Calculated properties

[transition-state theory on r²SCAN-D4//PBE0-D3(BJ)] gas-phase reaction Si(NMe2)3(NEtMe) → SiH(NMe2)3 + MeN=CHMe (remark: not checked against measurements): log10 of the high-pressure-limit rate constant in s⁻¹ at 200 °C = -19.5, log10 of the high-pressure-limit rate constant in s⁻¹ at 300 °C = -13.9, log10 of the high-pressure-limit rate constant in s⁻¹ at 400 °C = -9.9
[B3LYP-D4/C-PCM with no outer waters] aqueous-phase C6H19N4⁺, singlet, protonated at amine N; ligand, in any protonation state: triethylenetetramine: r(N–H) for the most positive H = 1.028 Å, zero-point energy correction = 718.6 kJ/mol
[PBE0-D3(BJ)//ωB97X-D3(BJ)] reactant-complex minimum on the gas-phase potential energy surface for the protolysis AlF3 + HN(CH3)2 → Al(N(CH3)2)F2 + HF, singlet state (remark: not checked against measurements): ΔH_298 with respect to the isolated reactants = -187.6 kJ/mol
[scalar-relativistic CCSD(T)] isolated neutral Te–Pb atom pair, energies in the center-of-mass system, classical scattering by the repulsive branch of the lowest state identified (remark: not checked against measurements): elastic momentum-transfer cross section Qm at 100 eV = 6.08 Å², elastic momentum-transfer cross section Qm at 300 eV = 4.03 Å²
[RPBE] the hcp Ru(0001) / C40 NbSi2(0001) junction, listed from the bottom up, matched at 3:1 surface cells, strained by up to 1.2%, close-packed rows parallel (remark: the same calculation in r2SCAN missed its lab check; an idealized interface; a lower structure may exist): W_adh, NbSi2 on Ru = 4.34 J/m2
[DD-PBE0 on HSE06 geometries] diamond-cubic germanium in Fd-3m, vacancy (VGe), at the measured lattice, charge -2, spin 1, about C3v symmetry, nucleus: Ge with 3 Ge at 2.49 to 2.51 Å, with the most spin, mean of 3 alike (remark: the ground state is unsure; probably depends on the cell's size; sensitive to the k-mesh; the isotropic part lacks core polarization): isotropic component of the germanium-73 hyperfine tensor = -75.2 MHz, b(⁷³Ge) (hyperfine tensor with A∥ = a + 2b) = -3.67 MHz
[LAK] Si_Hf in a stack of (010)-oriented m-HfO2 between (111)-oriented Pt electrodes, 7-fold O-coordinated site in m-HfO2, 3.2 Å from the electrode's outermost plane at interface 1, 9.4×10¹³ cm⁻² (remark: one site in one model; the defect moves or rebonds away from this site; run without spin; only its sign was checked against measurements): change in the barrier to electrons at the gate electrode (positive when the effective work function goes up) = -0.13 eV
[harmonic transition-state theory on rev-vdW-DF2] reaction CH2CH* → CH2* + CH* on Si/Ti-terminated C54-TiSi2(131) (axes a < b < c) (remark: this method missed its lab check on barriers): base-10 logarithm of the forward reaction rate constant in s⁻¹ at 200 °C = 0.4, base-10 logarithm of the forward reaction rate constant in s⁻¹ at 300 °C = 2.6, base-10 logarithm of the forward reaction rate constant in s⁻¹ at 400 °C = 4.2, log10 of the backward rate constant in site⁻¹ s⁻¹ at 300 °C and unit coverages = 1.4
[scalar-relativistic ωB97M-V] isolated neutral Ge–Ge atom pair, pair energy minus the sum of the isolated-atom energies, lowest state found (remark: not checked against measurements): two-body interaction energy at 1.2 Å separation = 39.79 eV, two-body interaction energy at 1.3 Å separation = 24.86 eV, two-body interaction energy at 1.4 Å separation = 15.21 eV, two-body interaction energy at 1.5 Å separation = 8.887 eV, two-body interaction energy at 1.6 Å separation = 4.744 eV, two-body interaction energy at 1.8 Å separation = 0.318 eV
[RPBE//rev-vdW-DF2] *CH3CHCHCCH → *CH3CCHCCH + *H on the Al/Ir-terminated IrAl(110) facet (remark: not checked against measurements): ΔE_rxn (species adsorbed separately) = -0.06 eV
[PBEsol + Landauer transport] phosphorus incorporated on aluminum sites at the Σ9 symmetric tilt GB (plane (221), rotation axis [1-10]) in CsCl-type RuAl, segregant areal density 1.25 nm^-2 (remark: the same calculation in r2SCAN missed its lab check on pure metals' clean boundaries; may not be converged): impurity-induced excess boundary resistance (resistance × area) = -0.004 fΩ m², area-specific resistance = 0.815 fΩ m², R̄ = 52.9 %, Landauer conductance per unit area = 0.6490 ×10¹⁵ S/m²
[DD-PBE0 on HSE06 geometries] hexagonal gallium(III) nitride, F–vacancy complex (FN–VGa), charge 0, spin 1/2, about C1 symmetry, nucleus: Ga with 4 N at 1.92 to 1.96 Å, 1.92 Å from the atom with the most spin (remark: the isotropic part lacks core polarization): gallium-69 contact hyperfine constant = -94.7 MHz, anisotropic part (A∥ − a_iso)/2 of the ⁶⁹Ga hyperfine interaction = 0.88 MHz
[r²SCAN on r²SCAN+rVV10 geometries] Ru(0001), with a quarter layer of O in hcp hollows (2×2), surface Ru atom (bonded to O and 9 Ru, and to Cl of the adsorbate; 1.1 Å below the adsorbate-free surface's top heavy atom; one of 4 alike) beside reacted PCl3 (split into ClP (on O and Ru) and 2 × Cl (on Ru)), coverage 0.99 per nm² (remark: other products may be lower): net Bader charge of the ruthenium atom in the ground state = 0.31 e, Bader charge on Ru in the core-hole state, including the charge of the hole = 0.00 e, spread of initial-state Ru 3d5/2 binding-energy shifts over like sites (maximum minus minimum) = 0.08 eV
[r²SCAN-D4//ωB97X-D3(BJ)] product complex of the vapor-phase ligand redistribution Al(CH3)2Cl + Zn(C2H5)2 → Al(C2H5)(CH3)Cl + Zn(C2H5)(CH3), singlet state (remark: not checked against measurements): ΔH_298 with respect to the isolated reactants = -65.1 kJ/mol
[r²SCAN+rVV10] H-capped (001) face of silicon with 2×1 periodicity, band of the wag of SiH2 bonded to two Si (2 modes per cell) at the reacting site before the step H* + H* → H2(g) (with one atom from each of two neighbouring top atoms that aren't dimerised (SiH-H and SiH-H); each site atom also has an outer H), 2.4 nm² surface cell: ω_harm (lowest mode of the band) = 649 1/cm, highest harmonic frequency in the band = 662 1/cm
[PBEsol with spin–orbit coupling + Landauer transport] asymmetric 61.9° grain boundary (1 -5 5)/(-7 -1 1) (Σ17) in fluorite PtAl2 (remark: the same calculation in r2SCAN missed its lab check on pure metals' clean boundaries; may depend on the cell's size; a form of nearly equal energy has another resistance; may not be converged): area-specific resistance = 1.46 fΩ m², mean probability of electron backscattering into the (1 -5 5) grain for incidence from that grain = 55.5 %, mean probability of electron backscattering into the (-7 -1 1) grain for incidence from that grain = 56.1 %, Landauer conductance per unit area = 0.3820 ×10¹⁵ S/m²
[r²SCAN with semicore states] amorphous InZnO_x (In/Zn = 1/3), Zn atom (bonded to 4 O at 1.93 to 2.05 Å), quenched structure 4, no defects (remark: such values missed their lab check; a learned potential made the glass): C_Q (e²qQ/h) of ⁶⁷Zn = -19.0 MHz
[transition-state theory with Eckart tunneling on ωB97M-V//ωB97X-D3(BJ)] gas-phase abstraction Cu(iPr-amd) + OH → Cu(CH3CH(CH3)NC(CH2)NCH(CH3)CH3) + H2O, iPr-amd: N,N'-diisopropylacetamidinate (remark: not checked against measurements; overstated, as the saddle lies below the reactants; the pair may be trapped as a complex): log10 of the reaction efficiency k/k_coll at 100 °C in the high-pressure limit = 0.0, log10 of the reaction efficiency k/k_coll at 200 °C in the high-pressure limit = -0.1, log10 of the reaction efficiency k/k_coll at 300 °C in the high-pressure limit = -0.5, log10 of the reaction efficiency k/k_coll at 400 °C in the high-pressure limit = -1.0
[ωB97M-V//ωB97X-D3(BJ)] gas-phase dissociative ionization e⁻ + SnMe3(tBu) → SnMe2(tBu)⁺ + CH3 + 2 e⁻ (remark: not checked against measurements): thermochemical threshold Eth(0 K) = 9.15 eV
[DFT-r2SCAN] amorphous 1:1:2 indium-gallium-zinc oxide, O atom (bonded to 2 In, 1 Ga and 1 Zn; 3.64 Å from the defect) at interstitial H (charge -1; as H on metal; nearest metals Zn at 1.8 Å, In at 1.9 Å, Zn at 2.9 Å, Ga at 3.0 Å and Zn at 3.2 Å) (remark: not checked against measurements; a learned potential made the glass; usually not the lowest form at this charge; without the cell's charged background, about 0.2 eV higher per unit of positive charge; with the core hole its sign may differ): initial-state ΔBE(O 1s) vs. the O mean in the defect-free film = -0.41 eV, initial-state O 1s core-level binding energy shift relative to the same atom in the defect-free structure = -0.09 eV
[HSE06 on r²SCAN geometries] amorphous InGaZnO4 of low density (4.75 g/cm³), O atom (bonded to 1 In and 3 Zn at 1.98 to 2.12 Å), defect-free, quenched sample 5 (remark: such values missed their lab check; a learned potential made the glass): ¹⁷O C_Q = -3.37 MHz
[DFT-PBEsol] rutile TiO2 with 2 La for Ti and 1 W for Ti in 8 formula units, lowest arrangement found, stress-free, space group P1, the ideal rutile cell's axes a ≤ b, single domain at 0 K and fixed strain (remark: the same calculation in r2SCAN+rVV10 missed its lab check; the rutile cell is partly reconstructed; undoped rutile TiO2 comes out much too soft): average static dielectric constant = 27.2, εs along a = 29.3, static permittivity in the b direction = 30.6, static dielectric constant along c = 21.7
[HSE06 on r²SCAN geometries] amorphous 2:3:1 indium-gallium-zinc oxide, O atom (bonded to 1 In and 2 Ga; 2.69 Å from the defect) at an O vacancy holding two H (charge 0; as two H on metals; the missing O was bonded to 2 In, 1 Ga and 1 Zn; nearest metals In at 1.8 Å, Ga at 2.1 Å, Zn at 2.4 Å, In at 2.4 Å and In at 3.4 Å) (remark: such values missed their lab check; a learned potential made the glass): ¹⁷O C_Q = 5.20 MHz
[PBEsol on r²SCAN geometries] interstitial In in organosilicate glass (SiCOH) with a CH3/Si ratio of 2/3, EF = (E_VBM + E_CBM)/2 (remark: not checked against measurements; the glass is a bond-switching model): minimum-energy charge state q = 1 e
[B2GP-PLYP-D3(BJ)//ωB97X-D3(BJ)] gaseous CuCp(thf), name: (cyclopentadienyl)(tetrahydrofuran)copper (remark: not checked against measurements): vertical ionization energy = 6.95 eV
[transition-state theory on rev-vdW-DF2//r²SCAN+rVV10] TiN(111) with a full monolayer of O at the next-layer N lattice sites and 1/3 ML H bonded to O, reaction C5H13O2Si* + H* → C3H8 + C2H6O2Si* at a full inhibitor layer of trimethoxy(propyl)silane (bound by Si(nPr)(OMe)3 + H* → SiC5H13O2* + CH4O; 1.8 per nm²), surface cell area 1.62 nm² (remark: r2SCAN+rVV10 missed its lab check on layers' densities and losses; a higher saddle may lie on the way): Arrhenius activation energy Ea,f of the forward step, T = 250 °C = 1.76 eV, log10 of the forward reaction rate constant in s⁻¹, T = 250 °C = -3.7, lg(k_rev/s⁻¹), T = 250 °C = 11.6
[B2GP-PLYP-D3(BJ)//ωB97X-D3(BJ)] electron-impact fragmentation of TiCl3(NCO) gas into the cation TiCl2(NCO)⁺ and the atomic anion Cl⁻ (remark: not checked against measurements): thermochemical threshold Eth(0 K) = 9.04 eV
[DFT-r2SCAN] regular Si-O bond near the boundary between an amorphous SiO2 layer and its amorphous InGaZnO4 underlayer (model 2), 0.8 Å into the amorphous SiO2 from interface 2, total charge 0, reaction: Si-O + H2 → Si-H + H-O (remark: one path at one site in one model; more than one step, with one saddle converged; not checked against measurements): TS energy referenced to the separated reactants, neutral site and gas-phase H2 = 1.89 eV
[DFT-r2SCAN] nickel monoaluminide in Pm-3m, [100] compression with full transverse and shear relaxation (remark: past the first instability in r2SCAN): transverse strain along [010] at 24% compressive strain = 9.0 %, transverse strain along [010] at 26% compressive strain = 9.8 %, transverse strain along [010] at 28% compressive strain = 11.0 %, transverse strain along [010] at 30% compressive strain = 12.7 %
[RPBE] a 3-atom Rh cluster on bare β-Mo2N(001), lowest form found, unreacted with the surface (remark: the same calculation in r2SCAN+rVV10 missed its lab check; rests on an intact structure that is metastable against reacting with the surface): energy gain per atom on clustering of isolated adatoms (positive if clustering is favorable) = -0.19 eV, single-atom removal energy, referenced to an isolated adatom on the surface = 0.22 eV, energy per metal atom referenced to the bulk phase of the metal = 0.58 eV, cluster binding energy per atom with respect to atoms in vacuum (> 0 if bound) = 4.40 eV
[r²SCAN molecular dynamics] clean (111)-oriented platinum surface, one impact of a neutral 14.3 eV Xe atom, incident angle 45° (0° = normal), undeflected path 1.34 Å from one Pt and 1.03 Å from a second, both in the topmost layer, sample at 0 K (remark: one trajectory, not a mean): kinetic energy of the atoms remaining in or on the target in the last MD frame (320 fs) = 2.39 eV, increase in potential energy at the end of the 320 fs run = 2.56 eV, energy lost to the surrounding solid (modeled as damping) by the end of the simulation at 320 fs = 2.23 eV
[HSE06 ΔSCF on r²SCAN+rVV10 geometries] α-cristobalite SiO2 (101) with silanol number αOH = 4.9 nm⁻² (single silanols), C atom (in C12H15HfO; bonded to 3 H and C; one of 2 alike) of the adsorbed product of the step O-Hf(MeCp)2(OMe)* + H2O → O-Hf(MeCp)2(OH)* + MeOH (earlier: Hf(MeCp)2Me(OMe) binds at O-H and loses Me as CH4), 0.61 nm⁻² coverage (remark: its lab check passed, but had no case like this; the product may have lower forms): C 1s binding energy (referenced to the vacuum level of the adsorbate-free surface, calibrated to one measured line) = 290.71 eV